| crystal | symmetry | case | method | result |
|---|---|---|---|---|
| PdAu | - | slab model of the (100) surface, t_film ≈ 9 Å, surface ∥ parent {0001}_hex, Hg replacing the outermost Au | hybrid DFT (HSE06) | calculated electronic band gap 0.00 eV |
| CaHfNi2 | P4/mmm | (110) surface, 9.1 Å film | DFT (PBEsol) | work function φ 3.26 eV |
| HfTiSi4 | F222, No. 22 | neutral v_Si defect (14-fold site), supercell of 36 atoms | DFT (PBEsol) | electronic DOS in a window of about ±0.4 eV centered on the Fermi energy 0.424 states/eV per atom |
| GdVO4 | I4_1/amd, No. 141 | Ti_Gd defect, 1 out of 6 | DFT (PBEsol) | substitution energy E_sub 3.77 eV |